Compound, System, Method, Remark, "Sc–C distance in the transition state, breaking bond [Å]", "Rigid-slab imaginary frequency at the first-order saddle point, given as a positive number [cm^-1]", Zero-point energy correction to the forward activation energy [eV]
the reaction ScCp2Cl* → ScCpCl* + (Cp)* on Al/Sc-terminated Al3Sc(111) precovered with 10.3 Sc per nm², 2.03 nm² cell, rev-vdW-DF2, the program warned about an electronic state; DFT didn't follow the whole path, 2.47, 122, -0.12